First-principles data

chlorine-terminated Si(001) 2×1 surface, band of the Ge-Si stretch of Si bonded to three Cl and Ge (mixed with the skeletal bend at Si bonded to three Cl and Ge; symmetric Si-Cl stretch of Cl bonded to Si; one mode per cell) at the reacting site after the step SiCl2(g) + Cl* → SiCl3* (at a surface Ge atom next to Ge), 2.4 nm² cell by rev-vdW-DF2 (remark: not checked against measurements; the product may have lower forms) → absolute IR intensity A per cell (E-field perpendicular to the surface) 0.3 km/mol
amorphous SiO2 with 4.1 OH per nm², band of the Si-O stretch of O bonded to Hf and Si (one mode per cell) at the reacting site before the step O-H* + O-Hf(NEtMe)3* → (O)2Hf(NEtMe)2* + HNEtMe (earlier: Hf(NEtMe)4 binds at O-H and loses NEtMe as HNEtMe), 1.5 nm² cell by rev-vdW-DF2 (remark: not checked against measurements; one small patch, and a learned potential made the glass) → absolute IR intensity A per cell (E-field perpendicular to the surface) 160 km/mol